Calculated properties

Mo in Im-3m, Nb migration by the vacancy mechanism, on Mo's site, paired with a vacancy of Mo; DFT-r2SCAN (remark: this method missed its lab check on differences between solutes); activation energy of diffusion with equilibrium vacancies: 4.49 eV; activation energy of diffusion at a fixed vacancy concentration: 1.38 eV